Simulation summary

r²SCAN gives the (101) surface of tetragonal CoFe4 in I4/mmm, No. 139 a surface energy γ of 2.75 J/m2. r2SCAN+rVV10 gives the (10-14) surface of YO in R-3m a surface energy γ of 1.20 J/m2. r2SCAN+rVV10 predicts that the (100) surface of Li9RhPt6Al20 in C2/m has a surface energy γ of 1.24 J/m2. r²SCAN gives the (001) surface of Ti3Cu4Sn4 in I-42m (remark: may be polar) a surface energy γ of 1.38 J/m2.